compound, space group, case, functional, remark, result
CuAl2O4H, R-3m, -, r²SCAN+U, -, mean surface energy of the equilibrium shape 0.90 J/m²; share of the equilibrium shape on its main form of face 41 %; flatness of the equilibrium shape 1.58; elongation of the equilibrium shape 1; sphericity of the equilibrium shape 0.83; formation energy of a 5 nm particle -2.389 eV per atom
Be4TeS3, Pmn21, -, a search for surface states (r²SCAN), may differ on a face or cut of like energy, theoretical part of the gap that surface states fill 0.34 eV; theoretical reach of filled surface states into the gap 0.16 eV; theoretical reach of empty surface states into the gap 0.18 eV
Zr3Pb2C2, R-3m, -, r²SCAN, -, energy above competing phases 80 meV/atom; states at Fermi level 0.30 per eV per atom
Mn3Al4Cr2O12, I4_1/amd, -, r²SCAN, -, density 4.46 g/cm³; energy above competing phases 1 meV/atom; cohesive energy 5.84 eV/atom
Sc4Os3In, Cmmm, (120) facet, r²SCAN, -, work function 3.96 eV
Cd3BeTe4, P6_3mc, -, r²SCAN+rVV10, -, magnetic moment 0.00 μB/atom
BiGa(BO3)2, R-3, -, HSE06, -, magnetic moment 0.00 μB/atom
RbCuGeS3, C2/c, -, r²SCAN, -, formation energy -0.77 eV/atom
UNbB2, Cmcm, -, r²SCAN, -, theoretical band gap 0.00 eV
K2NbO3F, I4mm, -, HSE06, -, theoretical band gap 3.08 eV
Ba8Zr3Ta4O24, P-3m1, -, r²SCAN, -, volume 14.6 Å³/atom
Nb2BC, Cmcm, (010) surface, r²SCAN, "on the Nb side of (010), with the saddle 0.84 eV below the gas", barrier to splitting gaseous H2O in r2SCAN 0.00 eV
Y4HfNb2O12, C2/m, "gap: HSE06, wavelength: 589, thickness: 500", r²SCAN, -, theoretical Kane energy of the transition across the least direct gap 0.00 eV
Sc5Pt26Te10, P2/m, -, r²SCAN, -, flatness of the equilibrium shape 8.41; share of the equilibrium shape on its main form of face 82 %; mean surface energy of the equilibrium shape 0.30 J/m²; sphericity of the equilibrium shape 0.48
Cu3As, P63cm, -, r²SCAN, -, bulk modulus 119 GPa
Ni6Pd5Ge6, I4/mmm, -, r²SCAN, -, volume 14.0 Å³/atom